- Ca₂GaAl (Cmcm, no. 63): DFT (r2SCAN) electronic DOS in a window of about ±0.4 eV centered on the Fermi energy 0.558 states/eV per atom
- D019 Fe₃Ge, Mn on the Ge site (MnGe), site fraction 1/6: hybrid DFT (HSE06) electronic DOS in a window of about ±0.4 eV centered on the Fermi energy 0.342 states/eV per atom, spin polarization ratio near the Fermi energy -35.84 %, net spin magnetic moment per cell 57.88 μB, maximum spin magnetic moment on a single atom 4.020 μB
- Hf₃Zr₉O₄ (R32, no. 155), neutral B at an interstitial site (Bᵢ), supercell of 32 atoms: DFT (r2SCAN) electronic DOS in a window of about ±0.4 eV centered on the Fermi energy 0.577 states/eV per atom
- CaRh2Ge2 (I4/mmm), Na substituting for Ca, 1 in 5: r2SCAN+SOC electronic DOS in a window of about ±0.4 eV centered on the Fermi energy 0.321 states/eV per atom
- Sb₁₀Se₃ (R3̄m, no. 166), Br on the Se site (BrSe) (6-fold site), site fraction 1/12: TM electronic DOS in a window of about ±0.4 eV centered on the Fermi energy 0.210 states/eV per atom
- Ta2NbB6 (P-31m), neutral B vacancy, 27-atom cell: DFT (r2SCAN) electronic DOS in a window of about ±0.4 eV centered on the Fermi energy 0.258 states/eV per atom
- RuIrCu₂Al₈ (C222, no. 21): hybrid DFT (HSE06) electronic DOS in a window of about ±0.4 eV centered on the Fermi energy 0.314 states/eV per atom
- Cr3Si-type Mo₃Al, Sn on the Al site (SnAl), site fraction 1/8: hybrid DFT (HSE06) electronic DOS in a window of about ±0.4 eV centered on the Fermi energy 0.392 states/eV per atom